First-principles data

| compound | space group | functional | lowest Γ-point phonon frequency excluding acoustic modes (imaginary reported as negative) [cm⁻¹] |
|---|---|---|---|
| SrZnBiH | P3m1, #156 | PBEsol | 98.61 |